HSE gives a Pt-for-Ru substitution (Pt_Ru) in AgRuSc₄ (P4/mmm, #123) (1 out of 4) a density of states within about 0.4 eV of the Fermi energy of 0.796 states/eV per atom.

HSE gives an O-for-N substitution (O_N) in GaCa₃N (Pm3̄m, #221) (1 out of 7) (remark: doubtful: the average over energy may be far from the value at the Fermi level itself, and can even change the other way) a density of states within about 0.4 eV of the Fermi energy of 0.491 states/eV per atom.

GGA-PBEsol predicts that a Fe-for-Co substitution (Fe_Co) in CoSr₂O₂Cl₂ (I4/mmm, #139) (1 out of 5) has a density of states within about 0.4 eV of the Fermi energy of 0.417 states/eV per atom, a spin polarization around the Fermi energy of -80.51 %, a total magnetic moment per cell of 13.16 Bohr magnetons and a maximum local spin moment of 3.124 Bohr magnetons.

HSE gives a Ni-for-Ru substitution (Ni_Ru) in Pd₃RuSc₄ (P4/mmm, #123) (1 out of 4) a density of states within about 0.4 eV of the Fermi energy of 0.448 states/eV per atom.

GAM predicts that ε-Ag3Sn (Pmmn) has a density of states within about 0.4 eV of the Fermi energy of 0.252 states/eV per atom.

r²SCAN predicts that Cu substituting for Au in La2AuGe (P4/mmm) (1 in 8) has a density of states within about 0.4 eV of the Fermi energy of 0.751 states/eV per atom.

r²SCAN gives a Gd-for-Y substitution (Gd_Y) in ZnIrY (P31m, #157) (1 out of 9) a density of states within about 0.4 eV of the Fermi energy of 0.448 states/eV per atom, a spin polarization around the Fermi energy of 1.94 %, a total magnetic moment per cell of 7.145 Bohr magnetons and a maximum local spin moment of 7.076 Bohr magnetons.

HSE predicts that Ga₂PdRu (Fm3̄m, #225) has a density of states within about 0.4 eV of the Fermi energy of 0.325 states/eV per atom.

r2SCAN-L predicts that a Fe-for-Ru substitution (Fe_Ru) in Ga₅RuY (P4/mmm, #123) (1 out of 4) has a density of states within about 0.4 eV of the Fermi energy of 0.370 states/eV per atom.

HSE predicts that a Ge-for-Si substitution (Ge_Si) in Fe₅B₂Si (Fmmm, #69) (1 out of 4) has a density of states within about 0.4 eV of the Fermi energy of 0.279 states/eV per atom, a spin polarization around the Fermi energy of -35.28 %, a total magnetic moment per cell of 48.31 Bohr magnetons and a maximum local spin moment of 2.808 Bohr magnetons.

HISS gives a neutral H interstitial (Hᵢ) in ZrHf₂Al₄C₆ (R3̄m, #166) (periodic cell with 52 atoms) a density of states within about 0.4 eV of the Fermi energy of 0.051 states/eV per atom.

HISS predicts that Zn₂MgSr₅ (Fmmm, #69) has a density of states within about 0.4 eV of the Fermi energy of 0.912 states/eV per atom.

r²SCAN gives an Au-for-Pt substitution (Au_Pt) (next to 11 Pt and 1 Ti) in Pt₈Ti (I4/mmm, #139) (12.5% Au doping) a density of states within about 0.4 eV of the Fermi energy of 0.770 states/eV per atom.

r²SCAN gives InAg₂CuBa (I4mm, #107) a density of states within about 0.4 eV of the Fermi energy of 0.479 states/eV per atom.

PBEsol+D3(BJ) predicts that Bi₄SO₃Te₂ (C222, #21) has a density of states within about 0.4 eV of the Fermi energy of 0.133 states/eV per atom.

optPBE-vdW gives a Cs-for-Ba substitution (Cs_Ba) in IrCa₃Ba (R3̄m, #166) (1 out of 7) a density of states within about 0.4 eV of the Fermi energy of 0.782 states/eV per atom.

vdW-DF3-opt2 gives the neutral Rh vacancy (V_Rh) in Rh₂Sr₂GeSi (P4mm, #99) (periodic cell with 24 atoms) a density of states within about 0.4 eV of the Fermi energy of 0.607 states/eV per atom.

r2SCAN+SOC gives a N-for-C substitution (N_C) (next to 6 Ta) in MoTa₂Zr₂C₅ (C2/m, #12) (1 out of 15) a density of states within about 0.4 eV of the Fermi energy of 0.234 states/eV per atom.

GGA-PBEsol predicts that a Ni-for-In substitution (Ni_In) (6-fold site) in In₃S₄ (I4₁/amd, #141) (1 out of 12) has a density of states within about 0.4 eV of the Fermi energy of 0.184 states/eV per atom and a spin polarization around the Fermi energy of -2.62 %.

r²SCAN predicts that the neutral Ag vacancy (V_Ag) in AgPt₉Fe₂ (P4/mmm, #123) (periodic cell with 48 atoms) has a density of states within about 0.4 eV of the Fermi energy of 0.751 states/eV per atom, a spin polarization around the Fermi energy of -8.90 % and a maximum local spin moment of 3.589 Bohr magnetons.

r2SCAN+D3(BJ)-ATM predicts that a neutral Pt-on-Se antisite defect (Pt_Se) (site 2 of 3) in Pt₅S₅Se₃Te₂ (P3m1, #156) (periodic cell with 45 atoms) has a density of states within about 0.4 eV of the Fermi energy of 0.256 states/eV per atom.

r²SCAN gives MnCo7 (P4/mmm) a density of states within about 0.4 eV of the Fermi energy of 0.703 states/eV per atom, a spin polarization around the Fermi energy of -60.08 % and a maximum local spin moment of 3.495 Bohr magnetons.

AM05 predicts that AlNb₂TaB₈ (P6/mmm, #191) has a density of states within about 0.4 eV of the Fermi energy of 0.249 states/eV per atom.

HSE gives a Zn-for-Si substitution (Zn_Si) (site 3 of 3) in Pt₃RhCa₂Si₄ (C222, #21) (1 out of 12) a density of states within about 0.4 eV of the Fermi energy of 0.296 states/eV per atom.

v2-sregTM gives the neutral Pt vacancy (V_Pt) (site 3 of 4) in InPt₉Ti₂ (P4/mmm, #123) (periodic cell with 24 atoms) a density of states within about 0.4 eV of the Fermi energy of 0.452 states/eV per atom.

r²SCAN predicts that a Pt-for-Ir substitution (Pt_Ir) in Ni₃Ir (P4/mmm, #123) (1 out of 8) has a density of states within about 0.4 eV of the Fermi energy of 1.192 states/eV per atom, a spin polarization around the Fermi energy of -45.31 %, a total magnetic moment per cell of 22.9 Bohr magnetons and a maximum local spin moment of 0.852 Bohr magnetons.

DFT-LDA gives 1T-silicon ditelluride (remark: doubtful) a density of states within about 0.4 eV of the Fermi energy of 0.417 states/eV per atom.

r²SCAN predicts that Ag₂Li₃O₄ (C2/m, #12) has a density of states within about 0.4 eV of the Fermi energy of 0.440 states/eV per atom.

r²SCAN gives a Nb-for-Ta substitution (Nb_Ta) in CoIrTa (P6₃/mmc, #194) (25% Nb doping) a density of states within about 0.4 eV of the Fermi energy of 0.659 states/eV per atom.

HISS predicts that the neutral Pd vacancy (V_Pd) in Ga₂PdY (Cmcm, #63) (periodic cell with 32 atoms) has a density of states within about 0.4 eV of the Fermi energy of 0.324 states/eV per atom.

GGA-PBEsol predicts that a Si-for-Ge substitution (Si_Ge) in Rh₃Ge₂ (P3̄m1, #164) (1 out of 12) (remark: doubtful) has a density of states within about 0.4 eV of the Fermi energy of 0.311 states/eV per atom.

revTPSS gives the neutral Yb vacancy (V_Yb) in ReYbBa₂O₆ (Fm3̄m, #225) (periodic cell with 40 atoms) a density of states within about 0.4 eV of the Fermi energy of 0.442 states/eV per atom.